| Formula | Symmetry | Case | Method | Remark | Result |
|---|---|---|---|---|---|
| Ca3Mg4La | P4/mmm | neutral La-on-Ca antisite (site 1 of 2), 32-atom cell | HSE06 | - | density of states within about 0.4 eV of the Fermi level 0.770 states/eV per atom |
| Ba5Sn2Bi | Fmmm | Pb substituting for Bi, 1 in 4 | r2SCAN | - | density of states within about 0.4 eV of the Fermi level 0.441 states/eV per atom |
| hexagonal La3IrPd2Sn3 | P-62m | neutral Pd-on-La antisite defect, 27-atom cell | PBEsol | - | density of states within about 0.4 eV of the Fermi level 0.538 states/eV per atom |
| tetragonal La2Ta4SiGe3C2 | I4mm | - | r2SCAN-L | - | density of states within about 0.4 eV of the Fermi level 0.540 states/eV per atom |
| orthorhombic Ta3B4 | Immm | Sr dopant on a Ta site (7-fold site), 1 in 15 | LDA | - | density of states within about 0.4 eV of the Fermi level 0.237 states/eV per atom |
| tetragonal SrZnSb2 | P4/nmm | K dopant on a Sr site, 1 in 8 | HSE06 | - | density of states within about 0.4 eV of the Fermi level 0.153 states/eV per atom |
| tetragonal AuAg2 | I4/mmm | Cu dopant on an Ag site, 1 in 18 | r2SCAN | - | density of states within about 0.4 eV of the Fermi level 0.267 states/eV per atom |
| tetragonal Pd9NiIn2 | P4/mmm | Fe dopant on a Pd site (site 3 of 4), 1 in 18 | PBEsol | - | density of states within about 0.4 eV of the Fermi level 1.066 states/eV per atom; largest spin moment on one atom 3.087 μB |
| La3InO3 | C2/m | neutral O vacancy (site 3 of 3), 28-atom cell | r2SCAN | doubtful | density of states within about 0.4 eV of the Fermi level 0.305 states/eV per atom |
| SnSi3C2Ge2 | P3m1 | - | r2SCAN | - | density of states within about 0.4 eV of the Fermi level 0.095 states/eV per atom |
| NiAs-type aluminum monophosphide | P63/mmc | - | r2SCAN | - | density of states within about 0.4 eV of the Fermi level 0.155 states/eV per atom |
| trigonal NbMo3SSe7 | P3m1 | Sb dopant on a S site, 1 in 4 | SCAN+rVV10 | - | density of states within about 0.4 eV of the Fermi level 0.286 states/eV per atom |